First-principles data

## orthorhombic Sr-La-Bi compound SrLa4Bi5 [Immm]
r²SCAN+rVV10 results
Sr 4d contribution to N(EF) in states per eV per Sr atom: 0.21
La 5d contribution to N(EF) in states per eV per La atom: 0.18
La 4f contribution to N(EF) in states per eV per La atom: 0.097
Bi 6s contribution to N(EF) in states per eV per Bi atom: 0.002
Bi 6p contribution to N(EF) in states per eV per Bi atom: 0.63

## Mg2PtGe [P63/mmc]
r²SCAN results
Pt 5d contribution to N(EF) in states per eV per Pt atom: 0.11
Ge 4s contribution to N(EF) in states per eV per Ge atom: 0.023
Ge 4p contribution to N(EF) in states per eV per Ge atom: 0.32

## La6Ag3Au [P21/m]
r²SCAN results
La 5d contribution to N(EF) in states per eV per La atom: 1.04
La 4f contribution to N(EF) in states per eV per La atom: 0.12
Ag 4d contribution to N(EF) in states per eV per Ag atom: 0.060
Au 5d contribution to N(EF) in states per eV per Au atom: 0.072

## monoclinic Sc4CP [C2/c]
r²SCAN results
Sc 3d contribution to N(EF) in states per eV per Sc atom: 0.74
C 2p contribution to N(EF) in states per eV per C atom: 0.062
P 3p contribution to N(EF) in states per eV per P atom: 0.037